Simulation summary

Ni$_{2}$AuCd (space group No. 123), -1% strain applied along the [100] axis
functional: BEEF-vdW
mean density of states in a window of roughly ±0.2 eV centred on E$_{F}$: 1.051 states/eV per atom
Fermi-surface average of v$_{F}$: 2.671 10⁵ m/s
E$_{strain}$: 0.440 meV atom⁻¹
tension-positive uniaxial stress: -0.498 GPa

CrB (space group No. 63), [100]–[010] shear strain: +3.6%
functional: WC
mean density of states in a window of roughly ±0.2 eV centred on E$_{F}$: 0.674 states/eV per atom
Fermi-surface average of v$_{F}$: 3.384 10⁵ m/s

TaMo$_{2}$ (space group No. 123)
functional: HISS
mean density of states in a window of roughly ±0.2 eV centred on E$_{F}$: 0.393 states/eV per atom

TiW$_{2}$ (space group No. 227)
functional: WC
mean density of states in a window of roughly ±0.2 eV centred on E$_{F}$: 0.481 states/eV per atom

TiVB$_{4}$ (space group No. 191)
functional: r²SCAN
mean density of states in a window of roughly ±0.2 eV centred on E$_{F}$: 0.307 states/eV per atom
ħω_p (directional average): 5.660 eV
basal-plane Drude plasma energy ħω_p: 5.805 eV
Drude ħω_p (c-axis component): 5.359 eV
orientation-averaged ρλ product: 8.936 10⁻¹⁶ Ω m²
in-plane ρλ product: 8.341 10⁻¹⁶ Ω m²

AlSn$_{3}$Cu$_{2}$ (space group No. 42), -3.6% strain applied along the [010] axis
functional: BEEF-vdW
mean density of states in a window of roughly ±0.2 eV centred on E$_{F}$: 0.390 states/eV per atom
E$_{strain}$: 5.668 meV atom⁻¹
tension-positive uniaxial stress: -2.400 GPa

RuPt2Al4 (space group R-3m), -1% uniaxial strain along [0001]
functional: LDA
mean density of states in a window of roughly ±0.2 eV centred on E$_{F}$: 0.271 states/eV per atom

BeCu2GeTe4 (space group I-42m), on the lattice of BeCu2SiTe4
functional: r²SCAN
mean density of states in a window of roughly ±0.2 eV centred on E$_{F}$: 0.099 states/eV per atom